Simulation summary

DFT-r2SCAN run on Hf₃Pt₂AuZn₃ (space group P-62m, #189) finished: plasma frequency = 3.68 eV, rms Fermi velocity = 3.91 ×10⁵ m/s, resistivity times mean free path = 17.3 ×10⁻¹⁶ Ω m², lowest plasma frequency = 2.21 eV, highest plasma frequency = 5.56 eV, resistivity times mean free path along best axis = 8.62 ×10⁻¹⁶ Ω m²
DFT-r2SCAN run on BaPd₅Ga₃ (space group Cmcm, #63) finished: plasma frequency = 3.49 eV, rms Fermi velocity = 4.50 ×10⁵ m/s, resistivity times mean free path = 20.2 ×10⁻¹⁶ Ω m², lowest plasma frequency = 3.04 eV, highest plasma frequency = 3.75 eV, resistivity times mean free path along best axis = 16.2 ×10⁻¹⁶ Ω m²
DFT-r2SCAN run on La₂Au₆In (space group P-3m1, #164) finished: plasma frequency = 4.32 eV, rms Fermi velocity = 5.94 ×10⁵ m/s, resistivity times mean free path = 17.6 ×10⁻¹⁶ Ω m², lowest plasma frequency = 3.93 eV, highest plasma frequency = 4.50 eV, resistivity times mean free path along best axis = 17.1 ×10⁻¹⁶ Ω m²
DFT-r2SCAN run on Sc4Al3 (space group P6/mmm) finished: plasma frequency = 4.06 eV, rms Fermi velocity = 3.49 ×10⁵ m/s, resistivity times mean free path = 11.1 ×10⁻¹⁶ Ω m², lowest plasma frequency = 3.87 eV, highest plasma frequency = 4.15 eV, resistivity times mean free path along best axis = 10.7 ×10⁻¹⁶ Ω m²
DFT-r2SCAN run on La2Ge3Si (space group Fmmm) finished: plasma frequency = 4.34 eV, rms Fermi velocity = 5.67 ×10⁵ m/s, resistivity times mean free path = 16.4 ×10⁻¹⁶ Ω m², lowest plasma frequency = 2.86 eV, highest plasma frequency = 5.70 eV, resistivity times mean free path along best axis = 10.6 ×10⁻¹⁶ Ω m²
DFT-r2SCAN run on PdPt3Sb8 (space group R-3) finished: plasma frequency = 1.57 eV, rms Fermi velocity = 4.02 ×10⁵ m/s, resistivity times mean free path = 84.7 ×10⁻¹⁶ Ω m², lowest plasma frequency = 1.53 eV, highest plasma frequency = 1.65 eV, resistivity times mean free path along best axis = 79.4 ×10⁻¹⁶ Ω m²
r²SCAN+rVV10 run on C₁₀H₈AgN₂O₁₀V₄ (space group P-1, #2) finished: plasma frequency = 0.62 eV, rms Fermi velocity = 1.59 ×10⁵ m/s, resistivity times mean free path = 208 ×10⁻¹⁶ Ω m², lowest plasma frequency = 0.01 eV, highest plasma frequency = 1.06 eV, resistivity times mean free path along best axis = 70.2 ×10⁻¹⁶ Ω m²
r²SCAN+rVV10 run on rhombohedral phosphorus finished: plasma frequency = 3.46 eV, rms Fermi velocity = 7.45 ×10⁵ m/s, resistivity times mean free path = 36.4 ×10⁻¹⁶ Ω m², lowest plasma frequency = 2.82 eV, highest plasma frequency = 3.74 eV, resistivity times mean free path along best axis = 32.2 ×10⁻¹⁶ Ω m²
DFT-r2SCAN run on CaMgPd2In4 (space group Amm2) finished: plasma frequency = 4.82 eV, rms Fermi velocity = 7.59 ×10⁵ m/s, resistivity times mean free path = 17.2 ×10⁻¹⁶ Ω m², lowest plasma frequency = 4.24 eV, highest plasma frequency = 5.50 eV, resistivity times mean free path along best axis = 13.7 ×10⁻¹⁶ Ω m²
DFT-r2SCAN run on LaCu₂GaAl (space group P4/nmm, #129) finished: plasma frequency = 4.76 eV, rms Fermi velocity = 4.88 ×10⁵ m/s, resistivity times mean free path = 11.5 ×10⁻¹⁶ Ω m², lowest plasma frequency = 3.93 eV, highest plasma frequency = 5.13 eV, resistivity times mean free path along best axis = 10.1 ×10⁻¹⁶ Ω m²
DFT-r2SCAN run on Y₃IrSn₃ (space group C2/m, #12) finished: plasma frequency = 2.47 eV, rms Fermi velocity = 3.07 ×10⁵ m/s, resistivity times mean free path = 27.3 ×10⁻¹⁶ Ω m², lowest plasma frequency = 1.90 eV, highest plasma frequency = 2.76 eV, resistivity times mean free path along best axis = 20.3 ×10⁻¹⁶ Ω m²
DFT-r2SCAN run on Ru₂MnAl (space group P4/mmm, #123) finished: plasma frequency = 4.79 eV, rms Fermi velocity = 4.39 ×10⁵ m/s, resistivity times mean free path = 9.88 ×10⁻¹⁶ Ω m², lowest plasma frequency = 4.57 eV, highest plasma frequency = 5.20 eV, resistivity times mean free path along best axis = 8.86 ×10⁻¹⁶ Ω m²
DFT-r2SCAN run on Hf3NiRu2GaAl2 (space group Amm2) finished: plasma frequency = 3.27 eV, rms Fermi velocity = 3.48 ×10⁵ m/s, resistivity times mean free path = 17.4 ×10⁻¹⁶ Ω m², lowest plasma frequency = 2.40 eV, highest plasma frequency = 4.53 eV, resistivity times mean free path along best axis = 9.28 ×10⁻¹⁶ Ω m²
DFT-r2SCAN run on Ca₂Zn₅Si₃ (space group P4mm, #99) finished: plasma frequency = 4.26 eV, rms Fermi velocity = 7.55 ×10⁵ m/s, resistivity times mean free path = 21.6 ×10⁻¹⁶ Ω m², lowest plasma frequency = 2.20 eV, highest plasma frequency = 4.99 eV, resistivity times mean free path along best axis = 16.3 ×10⁻¹⁶ Ω m²
DFT-r2SCAN run on CaRh6Ge4 (space group P-6m2) finished: plasma frequency = 3.15 eV, rms Fermi velocity = 3.89 ×10⁵ m/s, resistivity times mean free path = 21.3 ×10⁻¹⁶ Ω m², lowest plasma frequency = 2.98 eV, highest plasma frequency = 3.45 eV, resistivity times mean free path along best axis = 18.2 ×10⁻¹⁶ Ω m²
DFT-r2SCAN run on Ti₃RuCu₂ (space group P4/mmm, #123) finished: plasma frequency = 3.65 eV, rms Fermi velocity = 3.52 ×10⁵ m/s, resistivity times mean free path = 13.7 ×10⁻¹⁶ Ω m², lowest plasma frequency = 2.49 eV, highest plasma frequency = 4.11 eV, resistivity times mean free path along best axis = 10.7 ×10⁻¹⁶ Ω m²
DFT-r2SCAN run on Y7PS5 (space group C2/m) finished: plasma frequency = 2.50 eV, rms Fermi velocity = 3.40 ×10⁵ m/s, resistivity times mean free path = 29.7 ×10⁻¹⁶ Ω m², lowest plasma frequency = 1.81 eV, highest plasma frequency = 3.00 eV, resistivity times mean free path along best axis = 22.2 ×10⁻¹⁶ Ω m²
DFT-r2SCAN run on Sc2MgZr (space group R3m) finished: plasma frequency = 2.48 eV, rms Fermi velocity = 2.64 ×10⁵ m/s, resistivity times mean free path = 23.4 ×10⁻¹⁶ Ω m², lowest plasma frequency = 1.23 eV, highest plasma frequency = 2.91 eV, resistivity times mean free path along best axis = 17.5 ×10⁻¹⁶ Ω m²
DFT-r2SCAN run on Cr₁₂BP₃ (space group P1, #1) finished: plasma frequency = 0.80 eV, rms Fermi velocity = 0.98 ×10⁵ m/s, resistivity times mean free path = 80.2 ×10⁻¹⁶ Ω m², lowest plasma frequency = 0.67 eV, highest plasma frequency = 0.91 eV, resistivity times mean free path along best axis = 64.5 ×10⁻¹⁶ Ω m²
DFT-r2SCAN run on V₂B (space group I4/mcm, #140) finished: plasma frequency = 4.08 eV, rms Fermi velocity = 3.36 ×10⁵ m/s, resistivity times mean free path = 10.3 ×10⁻¹⁶ Ω m², lowest plasma frequency = 3.40 eV, highest plasma frequency = 5.17 eV, resistivity times mean free path along best axis = 6.56 ×10⁻¹⁶ Ω m²
DFT-r2SCAN run on La₂AuAl (space group P2₁/m, #11) finished: plasma frequency = 2.34 eV, rms Fermi velocity = 3.04 ×10⁵ m/s, resistivity times mean free path = 30.5 ×10⁻¹⁶ Ω m², lowest plasma frequency = 2.07 eV, highest plasma frequency = 2.66 eV, resistivity times mean free path along best axis = 25.1 ×10⁻¹⁶ Ω m²
DFT-r2SCAN run on Ba₄NiAu (space group C2/c, #15) finished: plasma frequency = 1.84 eV, rms Fermi velocity = 2.49 ×10⁵ m/s, resistivity times mean free path = 38.8 ×10⁻¹⁶ Ω m², lowest plasma frequency = 1.50 eV, highest plasma frequency = 2.26 eV, resistivity times mean free path along best axis = 26.2 ×10⁻¹⁶ Ω m²
DFT-r2SCAN run on La₃MgIn₂ (space group P4/mmm, #123) finished: plasma frequency = 2.63 eV, rms Fermi velocity = 3.45 ×10⁵ m/s, resistivity times mean free path = 29.2 ×10⁻¹⁶ Ω m², lowest plasma frequency = 2.48 eV, highest plasma frequency = 2.70 eV, resistivity times mean free path along best axis = 28.4 ×10⁻¹⁶ Ω m²
DFT-r2SCAN run on SrIn(PO₄)₂ (space group C2/m, #12) finished: plasma frequency = 1.09 eV, rms Fermi velocity = 1.18 ×10⁵ m/s, resistivity times mean free path = 53.2 ×10⁻¹⁶ Ω m², lowest plasma frequency = 0.45 eV, highest plasma frequency = 1.65 eV, resistivity times mean free path along best axis = 25.6 ×10⁻¹⁶ Ω m²